Calculated properties

Within rev-vdW-DF2, AlH2(N(CH3)3) adsorbed on Co(0001) is found to have a net Bader charge of the adsorbate of 0.93 e, an adsorbate-induced work function change, one adsorbate per 0.85 nm² of -2.64 eV and a highest harmonic vibrational frequency of the adsorbate of 3041 cm-1. CH3CCH2 on the mixed nickel/silicon-terminated NiSi (111) surface was studied in rev-vdW-DF2, where its net Bader charge of the adsorbate equals -1.74 e, its adsorbate-induced work function change, one adsorbate per 1.16 nm² equals -0.35 eV and its highest harmonic vibrational frequency of the adsorbate equals 2982 cm-1. AlMe2Cl adsorbed on Si0.5Ge0.5(100)-(2×1), with one Cl on each dimer atom (associative (non-dissociative) adsorption at 0.82 nm⁻²) was studied in r2SCAN+rVV10 (remark: one random arrangement of the alloy; at best metastable, as a reacted form is lower in r2SCAN+rVV10), where its net Bader charge of the adsorbate equals 0.04 e and its adsorption-induced vacuum level shift equals -0.06 eV. Within r2SCAN+rVV10, atomic Cl adsorbed on fluorinated α-Al2O3(0001), with 15.3 bridging F per nm² (θ = 0.73 nm⁻²) is found to have a net Bader charge of the adsorbate of 0.00 e, an adsorption-induced vacuum level shift of 0.04 eV and an absolute Hirshfeld spin moment of the adsorbate of 0.96 Bohr magnetons. Si(nPr)Cl3 adsorbed on bare monoclinic WO3(001) (associative (non-dissociative) adsorption at 0.92 nm⁻²) was studied in r2SCAN+rVV10 (remark: at best metastable, as a reacted form is lower in r2SCAN+rVV10), where its net Bader charge of the adsorbate equals 0.08 e and its adsorption-induced vacuum level shift equals -0.33 eV. Within r2SCAN+rVV10, HexSH adsorbed on Ru(0001), with a quarter layer of O in hcp hollows (2×2) (coverage 0.99 per nm², intact) is found to have a net Bader charge of the adsorbate of 0.17 e and a change in work function on adsorption (ΔΦ) of -1.29 eV. RuCpEt(CO)2 adsorbed on α-cristobalite SiO2(101) with 2.4 OSiMe3 and 2.4 OH per nm² (coverage 0.61 per nm², intact) was studied in r2SCAN+rVV10 (remark: one of several forms of this termination), where its net Bader charge of the adsorbate equals -0.01 e and its adsorption-induced vacuum level shift equals -0.54 eV. Within r2SCAN+rVV10, Zr(NMe2)4 adsorbed on Si(100)-(2×1), with one Cl on each dimer atom (coverage 0.85 per nm², intact) (remark: the gap nearly closes, so it's sensitive to the cell and method; at best metastable, as a reacted form is lower in r2SCAN+rVV10) is found to have a net Bader charge of the adsorbate of 0.04 e and an adsorption-induced vacuum level shift of -0.11 eV. Within rev-vdW-DF2, CN on the mixed aluminum/scandium-terminated Al3Sc (111) surface (remark: the surface itself rearranges) is found to have a net Bader charge of the adsorbate of -2.90 e, an adsorbate-induced work function change, one adsorbate per 1.16 nm² of -0.09 eV and a highest harmonic vibrational frequency of the adsorbate of 1054 cm-1. (3-aminopropyl)triethoxysilane adsorbed on bare RuO2(110) (coverage 0.85 per nm², intact) was studied in r2SCAN+rVV10 (remark: the slab's magnetism is unchecked; the slab's magnetism is probably much exaggerated; at best metastable, as a reacted form is lower in r2SCAN+rVV10), where its net Bader charge of the adsorbate equals 0.39 e, its change in work function on adsorption (ΔΦ) equals -1.45 eV and its absolute Hirshfeld spin moment of the adsorbate equals 0.01 Bohr magnetons. AlMe2Cl adsorbed on bare Pd(111) (coverage 0.95 per nm², intact) was studied in r2SCAN+rVV10 (remark: partly dissociated, with a bond stretched by over 18%), where its net Bader charge of the adsorbate equals 0.60 e and its change in work function on adsorption (ΔΦ) equals -0.29 eV. SiH3* on Mo(111) was studied in rev-vdW-DF2, where its net Bader charge of the adsorbate equals -0.67 e, its adsorbate-induced work function change, one adsorbate per 1.2 nm² equals 0.07 eV and its highest harmonic vibrational frequency of the adsorbate equals 1427 cm-1. Within rev-vdW-DF2, CH2CNC on the mixed cobalt/silicon-terminated CoSi (100) surface is found to have a net Bader charge of the adsorbate of -1.07 e, an adsorbate-induced work function change, one adsorbate per 1.17 nm² of 0.09 eV and a highest harmonic vibrational frequency of the adsorbate of 3114 cm-1. B2* on Ir(111) was studied in rev-vdW-DF2, where its net Bader charge of the adsorbate equals 0.39 e, its adsorbate-induced work function change, one adsorbate per 1.03 nm² equals -0.08 eV and its highest harmonic vibrational frequency of the adsorbate equals 879 cm-1. TiHI3 on Al-terminated Al3Ti(110) was studied in rev-vdW-DF2, where its net Bader charge of the adsorbate equals -1.37 e, its adsorbate-induced work function change, one adsorbate per 1.4 nm² equals 0.23 eV and its highest harmonic vibrational frequency of the adsorbate equals 1335 cm-1. Within r2SCAN+rVV10, the MoOCl4 adsorption complex on OH-covered amorphous HfO2, with 6.7 OH groups/nm² (associative (non-dissociative) adsorption at 0.84 nm⁻²) (remark: one small patch, and a learned potential made the glass; at best metastable, as a reacted form is lower in r2SCAN+rVV10; a bond of the surface opens) is found to have a net Bader charge of the adsorbate of -0.48 e and an adsorption-induced vacuum level shift of 0.65 eV. Within r2SCAN+rVV10, Ru(EtCp)2 adsorbed on a free monolayer of MoS2 (coverage 0.72 per nm², intact) is found to have a net Bader charge of the adsorbate of 0.00 e and an adsorption-induced vacuum level shift of -0.09 eV. Within r2SCAN+rVV10, Ru(acac)3 adsorbed on β-Si3N4(0001) with 6.0 NH2 and 6.0 NH per nm² (coverage 0.67 per nm², intact) is found to have a net Bader charge of the adsorbate of -0.02 e, an adsorption-induced vacuum level shift of -0.12 eV and an absolute Hirshfeld spin moment of the adsorbate of 0.99 Bohr magnetons. Within r2SCAN+rVV10, Ti(NMe2)4 adsorbed on hydroxylated hexagonal La2O3(0001), with 10.0 OH per nm² (associative (non-dissociative) adsorption at 0.83 nm⁻²) (remark: one of several forms of this termination; the surface is metastable, as it has a lower form) is found to have a net Bader charge of the adsorbate of -0.04 e and an adsorption-induced vacuum level shift of 0.32 eV. Within r2SCAN+rVV10, CO on the hydroxylated (111) surface of cubic bixbyite In2O3, 3.4 bridging OH nm⁻² (associative (non-dissociative) adsorption at 0.56 nm⁻²) (remark: at best metastable, as a reacted form is lower in r2SCAN+rVV10; a bond of the surface opens) is found to have a net Bader charge of the adsorbate of 0.09 e and an adsorption-induced vacuum level shift of 0.13 eV. Within rev-vdW-DF2, cyclo[CCHCHCHCHCH] adsorbed on Si-terminated C54-TiSi2(111) precovered with 18.4 Si per nm² (1.36 nm² cell) (remark: the surface itself rearranges; the layer rearranges into a lower form than its reference; an adsorbed state may be short-lived; the layer is metastable) is found to have a net Bader charge of the adsorbate of -0.68 e, a ΔΦ_ads of -0.08 eV and a highest harmonic vibrational frequency of the adsorbate of 3098 cm-1. Within r2SCAN+rVV10, Hf(NMe2)4 adsorbed on GaN(0001), with OH on three in four of the top Ga atoms and H2O on the rest (associative (non-dissociative) adsorption at 0.95 nm⁻²) (remark: the slab has an unscreened polarization field; the surface is metastable, as it has a lower form; at best metastable, as a reacted form is lower in r2SCAN+rVV10) is found to have a net Bader charge of the adsorbate of 0.06 e and an adsorption-induced vacuum level shift of -0.28 eV. SiH2* on Rh(111) was studied in rev-vdW-DF2 (remark: a bond is so stretched that an adsorbate may be little more than its pieces; some starts fell apart, so it may be short-lived), where its net Bader charge of the adsorbate equals 0.58 e, its adsorbate-induced work function change, one adsorbate per 1.01 nm² equals -0.17 eV and its highest harmonic vibrational frequency of the adsorbate equals 1722 cm-1. ZrCp(NMe2)3 adsorbed on bare AlN(10-10) (associative (non-dissociative) adsorption at 0.59 nm⁻²) was studied in r2SCAN+rVV10 (remark: partly dissociated, with a bond stretched by over 18%; at best metastable, as a reacted form is lower in r2SCAN+rVV10), where its net Bader charge of the adsorbate equals -0.30 e and its adsorption-induced vacuum level shift equals -0.79 eV.